Calculated properties

Within B2GP-PLYP-D3(BJ)//ωB97X-D3(BJ), the gas-phase dissociative electron attachment e⁻ + SeHPh → SePh⁻ + H (remark: not checked against measurements) is found to have a 0 K thermochemical limit for the reaction of 0.76 eV.
Within r2SCAN meta-GGA, Si dangling bond back-bonded to two Si and one O near the SiO$_2$/Si(001) interface (1.2 Å into the Si from interface 1, total charge +1, reaction: Si-H → bare Si + H in a nearby bond) (remark: one path at one site in one model; only H's modes are counted; the same calculation in HSE06 missed its lab check) is found to have a ΔZPE of the forward barrier for H of -0.072 eV, a ZPE(TS) − ZPE(initial state), D isotope of -0.051 eV, a zero-point vibrational energy correction to the reverse activation barrier, ordinary hydrogen (¹H) of -0.054 eV, a zero-point energy correction to the reverse barrier for deuterium of -0.038 eV, a zero-point energy correction to the reaction energy, with hydrogen of -0.019 eV and a ZPE(final state) − ZPE(initial state), D isotope of -0.013 eV.
Within PBEsol on r2SCAN+rVV10 geometries, perovskite CaTiO$_3$ with 1 Ti replaced by Y and 1 O by F in a supercell of 8 formula units (lowest arrangement found, stress-free, space group P1, pseudocubic axes a ≤ b ≤ c) (remark: not checked against measurements) is found to have a mean Born dynamical charge of yttrium in the a direction of 4.83 e, an average Born effective charge of Y along the b axis of 4.97 e, a site-averaged BEC of Y along c of 3.87 e, a mean Born dynamical charge of oxygen in the a direction of -2.89 e, an average Born effective charge of O along the b axis of -2.88 e and a site-averaged BEC of O along c of -2.74 e.
Within DD-PBE0 on HSE06 geometries, $\mathrm{O_{i}}$ in wurtzite GaN (P6$_3$mc, #186) (charge -1, spin 1/2, about Cs symmetry) (remark: this charge is never the stable one) is found to have a spin population summed over all Ga atoms of 0.00 electrons, a spin population summed over all N atoms of 0.73 electrons and a spin population summed over all O atoms of 0.27 electrons.
Within r2SCAN meta-GGA, an In atom (bonded to 6 O; 3.39 Å from the defect) at an O vacancy (charge +2; the missing O was bonded to 1 In and 3 Zn; nearest metals Zn at 2.3 Å, Zn at 2.3 Å, Zn at 2.5 Å, In at 2.5 Å and Zn at 3.0 Å) in amorphous indium-zinc oxide (1:1 In:Zn) (remark: such values missed their lab check, which had only other elements; a learned potential made the glass) is found to have a QCC C_Q for In-115 of 227 MHz and an electric-field-gradient (EFG) asymmetry η of 0.82.
Within r2SCAN+rVV10, a surface Mo atom (bonded to 10 Mo, and to O of the adsorbate; 0.1 Å above the adsorbate-free surface's top heavy atom) beside intact adsorbed RuCpEt(CO)2 on adsorbate-free Mo (110) facet (coverage 0.89 per nm²) is found to have a shortest Mo–Mo bond length of 2.66 angstrom, an upper end of the Mo–Mo bond-length range of 3.21 angstrom and a molybdenum–oxygen bond distance to the adsorbate of 2.25 angstrom.
the product complex of the gas-phase reaction HfCpCl3 + SiH(OSiH3)3 → HfHCpCl2 + SiCl(OSiH3)3 (singlet; second reactant: a molecular model of a hydride; surface modeled: silica) was studied in PBE0-D3(BJ)//ωB97X-D3(BJ) (remark: not checked against measurements), where its 298 K enthalpy referenced to the isolated reactants equals 42.4 kJ/mol.
Within ωB97M-V//ωB97X-D3(BJ), the gas-phase dissociation MoCpCl(CO)3 → MoCl(CO)3 + Cp (remark: not checked against measurements) is found to have a D_0 of 3.45 eV.
The ($\mathrm{O_{i}}$ + $\mathrm{H_{i}}$) complex in HfO$_2$ (Pca2$_1$, #29) (charge 0, spin 1/2, about C1 symmetry, nucleus: Hf with 8 O at 2.09 to 2.58 Å, 2.12 Å from the atom with the most spin) was studied in PBEsol on HSE06 geometries (remark: this charge is never the stable one; the electron may be partly the host's own), where its integrated spin magnetization in the atom's Voronoi volume equals 0.001 electrons.
The ($\mathrm{N_{i}}$ + $\mathrm{Ge_{Si}}$) complex in diamond cubic Si (Fd$\bar{3}$m, #227) (charge 0, spin 1/2, about Cs symmetry, nucleus: Si with 1 N at 1.76 Å, 2 Si at 2.33 Å and 1 Ge at 2.49 Å, 3.0 Å from the atom with the most spin) was studied in PBEsol on HSE06 geometries (remark: the isotropic part lacks core polarization), where its A$_{iso}$(²⁹Si) equals -56.8 MHz and its anisotropic part b of the silicon-29 hyperfine interaction (where A∥ = a + 2b) equals -1.25 MHz.
Within scalar-relativistic r2SCAN, an isolated pair of neutral W atoms (lowest electronic state found) is found to have a relative energy E$_{rel}$ of the second-lowest vs. the lowest electronic configuration found at 0.45 Å of 0.14 eV, a relative energy E$_{rel}$ of the second-lowest vs. the lowest electronic configuration found at 0.5 Å of 0.27 eV, a relative energy E$_{rel}$ of the second-lowest vs. the lowest electronic configuration found at 0.6 Å of 0.14 eV, a relative energy E$_{rel}$ of the second-lowest vs. the lowest electronic configuration found at 0.7 Å of 0.09 eV, a relative energy E$_{rel}$ of the second-lowest vs. the lowest electronic configuration found at 0.8 Å of 0.22 eV and a relative energy E$_{rel}$ of the second-lowest vs. the lowest electronic configuration found at 0.9 Å of 0.18 eV.
A free-standing 1.1 nm thick (100) film of CoSi (P213) (20 atomic layers, both faces Co/Si-terminated and cut 1.32 Å above the next Co/Si layer, 300 K, current along the more conductive in-plane <100> axis) was studied in RPBE on rescaled r2SCAN geometries (remark: not checked against measurements; functionals differ widely on its moments), where its ballistic electrical conductance per unit width with a rigid -0.2 eV shift of the Fermi level equals 4.21 G₀/nm, its ballistic electrical conductance per unit width with a rigid -0.1 eV shift of the Fermi level equals 3.79 G₀/nm, its ballistic electrical conductance per unit width with a rigid +0.1 eV shift of the Fermi level equals 2.94 G₀/nm and its ballistic electrical conductance per unit width with a rigid +0.2 eV shift of the Fermi level equals 2.82 G₀/nm.
Within B2GP-PLYP-D3(BJ)//ωB97X-D3(BJ), the gas-phase dissociative electron attachment e⁻ + GaEtCl → GaEt + Cl⁻ (remark: not checked against measurements) is found to have a 0 K thermochemical limit for the reaction of -0.49 eV.
Within r2SCAN on HSE06 geometries, the ($\mathrm{V_{Zn}}$ + $\mathrm{Ga_{Zn}}$) complex in GaInO$_4$Zn (P2/m, #10) (Ga and Zn ordered in rows, charge 0, spin 1/2, about Cs symmetry, nucleus: In with 6 O at 2.12 to 2.22 Å, 2.22 Å from the atom with the most spin) (remark: this charge is never the stable one) is found to have an indium-115 quadrupole coupling constant eQV_zz/h of 142 MHz and an integrated spin magnetization in the atom's Voronoi volume of -0.005 electrons.
Al(CH$_2$CHCH$_2$)I* dissociation into AlI* and CH$_2$CHCH$_2$* on the Al/Co-terminated CoAl(110) surface was studied in optB88-vdW//rev-vdW-DF2 (remark: the same calculation in rev-vdW-DF2 missed its lab check; an earlier saddle may be higher), where its reaction barrier measured from the adsorbed reactant equals 0.24 eV.
Within HSE06 hybrid DFT, $\mathrm{V_{Hf}}$ in ordered Hf$_{0.5}$Zr$_{0.5}$O$_2$ (Pc, #7) (polar orthorhombic phase, Hf and Zr in alternate (001) planes, charge -1, spin 1/2, about C1 symmetry, nucleus: Zr with 7 O at 2.07 to 2.42 Å, 3.26 Å from the atom with the most spin) (remark: the state is in doubt; the isotropic part is numerically unsure by about 3 MHz; the isotropic part lacks core polarization) is found to have a ⁹¹Zr principal hyperfine coupling constant of smallest magnitude of 3.18 MHz, a ⁹¹Zr principal hyperfine coupling constant of intermediate magnitude of 3.31 MHz and an A(⁹¹Zr) principal value (largest in magnitude) of 3.52 MHz.
Within dielectric-dependent range-separated hybrid r2SCAN, N adatom on free-standing monolayer 2H-MoTe$_2$ is found to have a favoured charge state q for E$_F$ in the middle of the gap of 0.00 e, a highest stable charge state of 1 e and a lower end of the range of stable charges of -1 e.
β-BW (Cmcm, #63) was studied in RPBE (remark: not checked against measurements), where its G/A (ballistic) across (111) equals 1.05 ×10¹⁵ S/m² and its ballistic conductance per area, mean over all planes equals 1.05 ×10¹⁵ S/m².
polar orthorhombic (Pca21) Hf0.5Zr0.5O2 with Sc on 6.25% of the cation sites and compensating vacancies on 1.56% of the O sites ((111) film at -2% biaxial strain, one quasi-random Hf15Zr15Sc2O63 cell, uniform polarization reversal with the polar and spacer layers swapping roles) was studied in r2SCAN meta-GGA (remark: the same calculation in r2SCAN+rVV10 missed its lab check; real films switch at far lower fields), where its intrinsic switching field from the maximum slope of the energy path, forward equals 9.5 MV/cm and its intrinsic coercive field for backward switching, from the steepest slope of the energy path equals 8.5 MV/cm.
Within r2SCAN with HSE06 band edges, $\mathrm{Ta_{Cu}}$ in Cu$_2$O (Pn$\bar{3}$m, #224) (remark: spin-orbit coupling matters here, and is left out; less sure for a partly filled d or f shell; an unsure finite-size correction) is found to have a (+3/0) charge transition level above the VBM of 0.61 eV and a (+3/0) charge transition level below the CBM of 1.42 eV.
Within r2SCAN meta-GGA, monoclinic (P21/c) HfO2 with Gd on 6.25% of the cation sites and compensating vacancies on 1.56% of the O sites (clamped to the polar phase's (111) plane at +3% biaxial strain, in its own lowest orientation, one quasi-random Hf30Gd2O63 cell) (remark: not checked against measurements) is found to have a mean static k value at fixed strain of 18.7, a strain-clamped static relative permittivity normal to the film, long axis at about 55° and twofold axis at about 55° to the normal, which lies in the obtuse angle of 18.7, an average high-frequency dielectric constant ε$_∞$ of 4.59, an ε$_{min}$^S (static, smallest principal value) of 15.3, an intermediate principal static dielectric constant (strain-clamped) of 19.5 and a highest principal static relative permittivity at constant strain of 21.2.
the aqueous conversion of TaO(OH)$_3$(H$_2$O)$_2$, H$_2$NSO$_3$⁻ and H⁺ into Ta(H$_2$NSO$_3$)(OH)$_4$(H$_2$O) plus H$_2$O (ligand, in any protonation state: sulfamate) was studied in DLPNO-CCSD(T)/CBS//B3LYP-D4 plus ωB97M-V/SMD solvation with no outer waters and a literature proton hydration energy (remark: not checked against measurements, and ωB97M-V/SMD's mean absolute error on binding constants is 8.1 log units), where its decadic logarithm of K$_{eq}$ at 25 °C equals 0.5.
Within r2SCAN meta-GGA, Ir (Fm$\bar{3}$m, #225) (in shear on (111) along [-1-12], other stresses relaxed) is found to have a change in volume when sheared to 1.4% strain of 0.0 %, a change in volume when sheared to 3.5% strain of 0.1 %, a change in volume when sheared to 7% strain of 0.3 %, a change in volume when sheared to 10.5% strain of 0.7 % and a change in volume when sheared to 14% strain of 1.3 %.
Within LAK on r2SCAN geometries, a Zn atom (bonded to 4 O; to 5 O without the defect; 2.29 Å from the defect) at an O vacancy holding two H (charge 0; as two H on metals; the missing O was bonded to 2 Ga and 2 Zn; nearest metals Zn at 1.8 Å, Ga at 2.0 Å, Ga at 2.1 Å, Zn at 2.3 Å and Ga at 3.3 Å) in amorphous gallium-zinc oxide (5:1 Ga:Zn) (remark: such values missed their lab check; a learned potential made the glass) is found to have an electric quadrupole interaction constant C_Q(⁶⁷Zn) of -19.8 MHz.